Compound	Symmetry	Theory	Result
KAtO3	R3m	r2SCAN	in-plane (ab) electron effective mass 0.37 m₀; c-axis electron effective mass 0.33 m₀
Li2O2	Pnma	r2SCAN	me* along b 0.28 m₀; electron effective mass along [100] 15 m₀
monoclinic AlPSe	C2/m	r2SCAN+rVV10	me* along b 0.12 m₀; electron effective mass me* at 20° to [101] 1.0 m₀; electron effective mass me* at 16° to [10−1] 1.6 m₀
C17H17BrClNO3	P-1	r2SCAN+rVV10	effective mass of electrons at an angle of 16° to the crystallographic b axis 1.3 m₀; electron mass in a direction 20° away from the perpendicular to the b–c plane 1.4 m₀
rhombohedral La2GeBr2	R-3m	r2SCAN+rVV10	in-plane (ab) electron effective mass 0.33 m₀; c-axis electron effective mass 7.5 m₀
rhombohedral ReAgF6	R-3	r2SCAN	in-plane (ab) electron effective mass 11 m₀; c-axis electron effective mass 11 m₀
monoclinic ZnCuF5	C2/c	r2SCAN	electron effective mass me* at 3° to [101] 1.7 m₀; electron effective mass me* at 3° to [10−1] 7.9 m₀; me* along b 12 m₀
rhombohedral Sn2CdBr6	R-3m	r2SCAN+rVV10	in-plane (ab) electron effective mass 0.31 m₀; c-axis electron effective mass 0.74 m₀
monoclinic C8H16Br2S2Se	C2/c	r2SCAN+rVV10	electron mass in a direction 12° away from the perpendicular to the b–c plane 0.53 m₀; me* along b 1.2 m₀; effective electron mass at 12° to the c direction 25 m₀
CH8CuN2O5P2	C2/c	r2SCAN+rVV10	me* at 19° from the ab-plane normal 12 m₀; electron effective mass at 19° from the a axis 26 m₀
KZnRuCl6	P312	r2SCAN+rVV10	in-plane (ab) electron effective mass 16 m₀; c-axis electron effective mass 45 m₀
monoclinic SnCoLi2S4	Pc	r2SCAN	me* along b 1.7 m₀; electron effective mass along [100] 3.2 m₀; me* (⊥ ab) 30 m₀